clean Co(0001), reaction CoCp2 → C10H9Co* + H* (by C-H scission; CoCp2 = bis(cyclopentadienyl)cobalt) at a full inhibitor layer of aniline (bound by aniline → C6H6N* + ½ H2; 2.0 per nm²), less one molecule per cell,, slab cell with a surface area of 1.47 nm² by r²SCAN+rVV10 (remark: not checked against measurements; its electronic state is in doubt) → reaction energy (from the separated reactants to the adsorbed products) -1.68 eV
HF/Y$_2$O$_3$(111) (bixbyite phase, coverage 1.5 nm⁻², clean starting surface), removal of one surface atom as H2O(g), A = 1.94 nm² per surface cell by r²SCAN+rVV10 (remark: not checked against measurements; an upper bound) → removal energy (at the easiest site found, with any ligands taken from the surface) 3.38 eV
(101) surface of α-cristobalite SiO$_2$ with 4.9 Q³ silanols/nm², gain peak (mostly the umbrella of CH3 bonded to C) in the infrared difference spectrum (after less before, reacting groups only, field normal to the surface, 20 cm-1 line width) of the step O-H* + Si(nPr)Cl3 → O-Si(nPr)Cl2* + HCl, A$_{cell}$ = 1.6 nm² by r²SCAN+rVV10 (remark: not checked against measurements; the product may have lower forms) → infrared intensity gained (per cell, as that of one line of the same height) 1.6 km/mol
perovskite-phase SrTiO$_3$ with Al occupying 1 of the Ti sites and F occupying 1 of the O sites in 8 formula units, most stable configuration found, fully relaxed cell, P1 symmetry by r²SCAN+rVV10 (remark: not checked against measurements; its symmetry isn't settled) → share of O in the valence band edge 0.98, share of Ti in the conduction band edge 0.96
Si dangling bond (backed by two Si and one Ge) with added H near the interface of HfO2/SiO2 on Si0.75Ge0.25(001) strained to Si, interface 1 (upper (001) face of Si$_{0.75}$Ge$_{0.25}$ under SiO$_2$), 0.5 Å into Si$_{0.75}$Ge$_{0.25}$ by DFT-HSE06 (remark: one site in one model) → net spin moment (charge state 0) 0.00 μB
AlClI$_3$* on Al/Sc-terminated Al$_3$Sc(111) by rev-vdW-DF2 (remark: this method missed its lab check; some starts fell apart, so it may be short-lived) → formation energy (against Al(s), HCl(g), HI(g) and H2(g)) -6.22 eV
an isolated pair of neutral H and Ga atoms, lowest electronic state found, the interaction energy over the bare nuclei's repulsion by scalar-relativistic r²SCAN (remark: not checked against measurements) → screening function (0.05 Å apart) 0.683, screening function (0.07 Å apart) 0.601, screening function (0.1 Å apart) 0.505, screening function (0.125 Å apart) 0.443, screening function (0.15 Å apart) 0.390, screening function (0.2 Å apart) 0.301
amorphous In-Ga-Zn oxide (In:Ga:Zn = 1:3:2), Ga atom (bonded to 4 O at 1.81 to 1.89 Å) (the lower in coupling of 2 such), defect-free, quenched sample 4 by HSE06 on r²SCAN geometries (remark: such values missed their lab check; a learned potential made the glass; the sign means little, as η is near 1) → quadrupole coupling C_Q of ⁷¹Ga 14.4 MHz
ionizing electron collision that splits a free MgO molecule to give O + Mg⁺ + 2e by B2GP-PLYP-D3(BJ)//ωB97X-D3(BJ) (remark: not checked against measurements) → thermochemical threshold energy at 0 K 9.77 eV
the aqueous equilibrium [Mg(H2O)6]²⁺ + H2PO4⁻ ⇌ [Mg(H2PO4)(H2O)5]⁺ + H2O, ligand, in any protonation state: phosphate by ωB97M-V/C-PCM//B3LYP-D4 with no outer waters (remark: the same calculation in ωB97M-V/SMD missed its lab check) → log10 of the binding constant at 25 °C 7.9
amorphous indium gallium zinc oxide with an atomic ratio of In:Ga:Zn = 3:1:1, O atom (bonded to 2 In and 1 Ga; 2.94 Å from the defect) at interstitial H (charge -1; as a hydroxyl; nearest metals In at 2.4 Å, In at 2.5 Å, In at 2.9 Å, Ga at 2.9 Å and Ga at 3.3 Å) by HSE06 on r²SCAN geometries (remark: such values missed their lab check; a learned potential made the glass; metals trap two of the electrons, and in HSE06 such forms are almost never as stable as charge +1) → quadrupole coupling C_Q of ¹⁷O 5.59 MHz
van der Waals heterostructure of monolayer SnSe$_2$ on polar monolayer In$_2$S$_3$ (α-In$_2$Se$_3$ structure), 1×1/1×1 stacking, polar layer strained to match, polarization pointing toward SnSe$_2$ on its tetrahedral side by HSE06-D3(BJ) on r²SCAN+rVV10 geometries (remark: not checked against measurements) → electrostatic potential step (vacuum above minus below) 1.698 V
a free-standing (001) film of 8 cation layers cut from polar orthorhombic (Pca21) HfO2, polar axis c, with 2 H2O taken up on each face per 26 Å² cell, faces named by its polarization as cut by r²SCAN+rVV10 (remark: not checked against measurements; the film left that phase as it relaxed, and what it became depends on the search) → mean bond length of O bound to 3 cations (at the polarization's negative face) 2.07 Å, mean Bader charge of O bound to 3 cations (at the polarization's negative face) -1.29 e, mean bond length of OH bound to 2 cations (at the polarization's negative face) 2.18 Å, mean Bader charge of OH bound to 2 cations (at the polarization's negative face) -0.69 e
the aqueous cleavage of the Ge-O bond of Ge(OH)F2-OGe(OH)3 (a cluster model of GeO2) by H3PO4, 3 further explicit waters, etchant at 1 mol/L, associative path by LC-ωPBE-D3(BJ)/SMD//B3LYP-D4 (remark: this method missed its lab check; in ωB97M-V/SMD it lies below a neighboring minimum, so is no barrier from that side) → Gibbs energy of the fourth transition state relative to the separated reactants (2 H transfers, 25 °C) -2.5 kJ/mol
reaction HCOOH* → HCO* + OH* on Ru(0001) precovered with 1.9 (Cp) per nm², lateral cell area: 1.59 nm² by rev-vdW-DF2 (remark: this method missed its lab check on clean surfaces' barriers; a reactant or product has no intact minimum) → activation barrier from the adsorbed reactant 0.03 eV
atomic Br adsorbed on Si-terminated hexagonal MoSi2(10-11) by rev-vdW-DF2 (remark: this method missed its lab check on binding energies; the surface itself rearranges) → harmonic free energy of adsorption at 10 Pa (200 °C) -2.12 eV, harmonic free energy of adsorption at 10 Pa (300 °C) -1.91 eV, harmonic free energy of adsorption at 10 Pa (400 °C) -1.70 eV